aluminum monoxycarbide [Pmc2_1] by SCAN => E_form -1.46 eV/atom
GeLi2Mn2O5 [Cm] by r²SCAN => E_form -2.02 eV/atom
Ag3Ge2 [Pmma] by r²SCAN => E_form 0.09 eV/atom
BBe4N8PSi2 [P1] by r²SCAN => E_form -1.26 eV/atom
V2FeIr [P-4m2] by r²SCAN => E_form -0.39 eV/atom
BeFe3Sc3Si2 [P-62m] by r²SCAN => E_form -0.43 eV/atom
SbSc2Te3 [P2_1/m] by r2SCAN+rVV10 => E_form -1.17 eV/atom
In2Ge2S3 [P3m1] by r2SCAN+rVV10 => E_form -0.53 eV/atom
AlLa2N3 [Cmc2_1], spin polarization neglected by r²SCAN => E_form -1.51 eV/atom
lithium aluminate [Pmmn] by HSE06 => E_form -2.72 eV/atom [measured: LiAlO2 (phase not stated): formation enthalpy -1189.6 kJ/mol (298 K)]
BLaN2 [P-1] by r2SCAN+rVV10 => E_form -1.62 eV/atom
BiFe3O6 [R-3] by r2SCAN+U+rVV10 => E_form -1.56 eV/atom
CTi3 [P-3m1] by r²SCAN => E_form -0.52 eV/atom
O4VW [Cmmm] by r2SCAN+U => E_form -2.33 eV/atom
O4PdTi [Cmmm] by HSE06 => E_form -1.70 eV/atom
MgN2O2Zr2 [F-43m] by r²SCAN => E_form -2.44 eV/atom